InScN2 in P3m1 / DFT-PBEsol / c$_{13}$ 115.1 GPa / c$_{33}$ 111.8 GPa / c$_{44}$ 60.54 GPa
BiInS$_3$ in R3c, #161 / DFT-PBEsol / c$_{13}$ 42.86 GPa / c$_{33}$ 72.94 GPa / c$_{44}$ 16.28 GPa / isotropic Poisson ratio (VRH) 0.379 / longitudinal sound speed in the polycrystalline material 3.778 km s⁻¹ / polycrystalline shear wave velocity 1.667 km s⁻¹
InGaAlP$_3$ in P3m1, #156 / DFT-PBEsol / c$_{13}$ 39.33 GPa / c$_{33}$ 165.6 GPa / c$_{44}$ 32.81 GPa / isotropic Poisson ratio (VRH) 0.277 / empirically predicted hardness H$_V$ 6.163 GPa / longitudinal sound speed in the polycrystalline material 5.867 km s⁻¹
PbLa$_2$TiO$_6$ in R-3, #148 / DFT-PBE / c$_{13}$ 37.35 GPa / c$_{33}$ 137.8 GPa / c$_{44}$ 32.19 GPa / isotropic Poisson ratio (VRH) 0.306 / longitudinal sound speed in the polycrystalline material 4.672 km s⁻¹ / polycrystalline shear wave velocity 2.470 km s⁻¹